DFT results

Calculations on a neutral Zn vacancy (VZn) (next to 2 S and 2 Te) in Cd$_3$Zn$_2$S$_4$Te [Imm2] (30-atom simulation cell) with HSE06 yield a calculated widest gap near the Fermi level of 1.222 eV and a calculated gap between filled and empty levels of 1.222 eV. With PBEsol, we obtain for the (11-20) surface of InAl3As2Sb2 [P3m1] (6.4 Å film) a calculated band gap of 0.55 eV. Calculations on a Hg-on-Al substitution (HgAl) (site 1 of 2) in Ta$_2$Ru$_5$Al$_3$ [P-1] (1/9 substitution) with mBEEF (remark: doubtful: it includes the strain energy of another functional's geometry) yield a substitution energy of 3.77 eV. Calculations on a (11-20) slab of CsAcS$_2$ [R3m] (4.4 Å thick layer) with r2SCAN+rVV10 yield an ionization potential of 4.61 eV. With SOGGA, we obtain for a (11-20) slab of SrTiF$_6$ [R-3m] (14.3 Å thick layer) an electron affinity of 4.58 eV. Calculations on a (10-10) slab of TaMoAs$_2$ [P-3m1] (11.5 Å thick layer) with HISS+SOC yield a density of states within about 0.2 eV of the Fermi level of 0.372 states/eV per atom. With HSE06, we obtain for BeZn4S5 [R3m] a calculated widest gap near the Fermi level of 3.639 eV and a calculated gap between filled and empty levels of 3.639 eV. With LDA, we obtain for a neutral P-on-Sb antisite defect (PSb) (site 6 of 6) in In$_2$Ga$_2$PSb$_3$ [Cm] (48-atom simulation cell) a calculated gap between filled and empty levels of 0.000 eV. Calculations on a (010) slab of Zr$_2$Mo$_3$Si$_4$ [P2$_1$/c] (6.7 Å thick layer) with AM05 (remark: doubtful: it includes the strain energy of another functional's geometry) yield a surface energy of 2.61 J/m². Calculations on Sc2Zr2Fe2Si3Ge [Cm] with MACE-MPA-0 (machine-learned potential) yield a volume of 16.3 Å³ per atom. With HSE06, we obtain for a Hg-on-Cd substitution (HgCd) in CdSe [Fm-3m] (1/16 substitution) a substitution energy of 0.95 eV. With r2SCAN, we obtain for a neutral Al vacancy (VAl) (site 3 of 3) in La$_2$Pt$_3$Al$_4$Sn [P-4m2] (30-atom simulation cell) a density of states within about 0.4 eV of the Fermi level of 0.589 states/eV per atom.